Computed values

Compound & Symmetry & Case & Functional & Efficiency of the tandem cell [%] & Short-circuit current of the top cell [mA/cm²] & Short-circuit current of the silicon cell [mA/cm²] \\
\hline
In$_2$GaP$_3$ & Imm2 & thickness: 1500, lifetime: 10 & DEVSIM & 35.8 & 22.0 & 20.7 \\